First-principles data

According to r²SCAN, hexagonal Th3RuAl3Si2 (#189) has a formation energy of -0.67 eV per atom.
At the r2SCAN+rVV10 level, monoclinic SnGeCl2F2 (#7) shows a highest vibration at Γ, without the longitudinal shift of 438 cm⁻¹, a strongest Raman line between 120 and 400 cm⁻¹ of 240 cm⁻¹, a scattering efficiency of the strongest Raman line between 120 and 400 cm⁻¹ of 208.5 10⁻⁹ per cm and steradian, a scattering efficiency of all the Raman lines between 120 and 400 cm⁻¹, longitudinal ones aside of 913.4 10⁻⁹ per cm and steradian and a share of the strongest Raman line between 120 and 400 cm⁻¹ in the spectrum's area of 15 %.
At the r²SCAN level, trigonal K3LiBe2F8 (#164) shows a calculated least direct gap of 8.45 eV.
At the r²SCAN level, rhombohedral TlGaO2 (#155) shows a density-of-states mass of the electrons of 3.78 mₑ, an electron mass in the lightest direction of 0.45 mₑ, an electron mass in the heaviest direction of 4.11 mₑ, an electrons' distance to the next band at their edge of 1.91 eV, a density-of-states mass of the holes of 1.91 mₑ and a hole mass in the lightest direction of 0.70 mₑ.
According to GGA-PBEsol, LiPd5Se (P4/mmm) has a resistivity at 300 K of 16.0 μΩ cm.
According to HSE, NiGeS (Cc) has a calculated least direct gap of 1.83 eV.
At the r2SCAN, for the best-conducting or the mean polarisation level, orthorhombic Sc2Cr3Si4 (#62) (wavelength: 250, thickness: 10) (remark: above a zero of ε1 at 3.59 eV that is too damped to count) shows an energy of the lowest plasmon for the best-conducting or the mean polarisation of 18.96 eV.
At the r2SCAN+rVV10 level, Rb3TaO4 (Pmn21) shows a density of 4.38 g/cm³ and a cohesive energy of 5.19 eV/atom.
At the r²SCAN level, tetragonal TaFe2 (#139) shows a density of 11.91 g/cm³, an energy above competing phases of 42 meV/atom, a cohesive energy of 5.80 eV/atom and a states at Fermi level of 0.45 per eV per atom.
According to r2SCAN+rVV10, trigonal CaMg2As2 (#164) has a density of 3.43 g/cm³, an energy above competing phases of -112 meV/atom and a cohesive energy of 3.53 eV/atom. In the lab, it shows a density of 3.4 g/cm³ (Al2CaSi2 type, X-ray density).
According to r²SCAN, rhombohedral Th2SnN2S2 (#166) has a formation energy of -1.72 eV per atom.
According to r²SCAN, AgMoAsO6 (P3) has a calculated band gap of 0.73 eV.
According to r2SCAN+rVV10, rhombohedral LiPb2SbTe4 (#166) has a net magnetic moment of 0.00 μB per atom.
According to r2SCAN+rVV10, monoclinic Cs4Br3Cl9 (#6) has a volume of 33.6 Å³ per atom.
At the r²SCAN level, orthorhombic Ga2AsSeBr (#36) shows a density-of-states mass of the electrons of 0.22 mₑ, an electron mass in the lightest direction of 0.18 mₑ, an electron mass in the heaviest direction of 0.29 mₑ, an electrons' distance to the next band at their edge of 0.25 eV, a density-of-states mass of the holes of 1.92 mₑ and a hole mass in the lightest direction of 0.33 mₑ.
According to optB86b-vdW, rutile TaO2 (P42/mnm) has a formation energy of -2.75 eV per atom.
According to r²SCAN, tetragonal TbFe2B2 (#139) (remark: 4f moments left out; the magnetic order is undecided) has a largest atomic moment of 1.69 μB, a magnetisation of 0.57 T, a size of the spin polarisation at Fermi level of 14 % and a lead of parallel spins over the best other order of 1 meV per magnetic atom.
At the r2SCAN+rVV10 level, orthorhombic SrI2 (#58) shows a net magnetic moment of 0.00 μB per atom.
According to r²SCAN, tetragonal KNaB10C2 (#87) has a formation energy of -0.18 eV per atom.
At the HSE level, tetragonal CdGeN2 (#122) shows a calculated band gap of 2.05 eV.
At the r²SCAN level, tetragonal BaSnGe3 (#107) shows a width of the hyperbolic range of photon energy of 0.26 eV, a chroma C* of 4, a lightness L* of 82, a redness a* of -1, a yellowness b* of -4 and a least plasma energy over polarisations of 1.78 eV.
According to GGA-PBEsol, L21 ScPd2In (wavelength: 633, thickness: 10) has a least plasma energy over polarisations of 5.76 eV, a reflectance at 633 nm of 39 %, a plasmonic quality −ε1/ε2 at 633 nm of 0.21, a lightness L* of 66, a redness a* of 0.00 and a yellowness b* of -1.
According to a calculation of effective masses (r2SCAN on HSE06's structure, without spin-orbit coupling), In2ZrSi3O9 (P63/m) has a hole mass in the lightest direction of 1.24 mₑ, a hole mass in the heaviest direction of 1.24 mₑ, a holes' distance to the next band at their edge of 0.40 eV, an electrons' least distance to the next band, among the states near their edge of 0.29 eV, a holes' least distance to the next band, among the states near their edge of 0.20 eV and a distance from the electrons' edge to the other spin's of 0.00 eV.
At the HSE level, AlCl3 (C2/m) shows a calculated least direct gap of 6.67 eV.